Simulation summary

1. Ta$_7$NbPt$_4$ [I4mm]: r2SCAN+SOC formation energy -0.46 eV/atom
2. Ba$_2$LaNbO$_6$ [C2/m]: r2SCAN formation energy -3.30 eV/atom
3. Rb5NaC2O6F2 [Pm]: HSE06 formation energy -1.99 eV/atom
4. CaSn$_2$S$_3$ [P$\bar{3}$m1]: LDA formation energy -1.10 eV/atom
5. InSbS3 [Pmn21]: PET-OMAD-S+D3(BJ) (machine-learned potential) formation energy -0.47 eV/atom
6. TaVPd$_2$ [P4mm]: HSE06 formation energy -0.37 eV/atom
7. Ag2CdGeSe2S2 [P1]: rev-vdW-DF2 (remark: doubtful: it includes the strain energy of another functional's geometry) formation energy -0.33 eV/atom
8. SrMgPdSnGe [C222$_1$]: PBEsol formation energy -0.60 eV/atom
9. Sc3Ru2Cu [P4/mmm]: LDA (remark: doubtful: it includes the strain energy of another functional's geometry) formation energy -0.49 eV/atom
10. Ta$_2$Mo$_2$CN$_3$ [Pm]: MACE-MPA-0 (machine-learned potential) formation energy -0.63 eV/atom
11. WRuCu2 [I-4m2]: PET-OMat-S (machine-learned potential) formation energy 0.19 eV/atom
12. TaW2Ru [F-43m]: LAK formation energy -0.07 eV/atom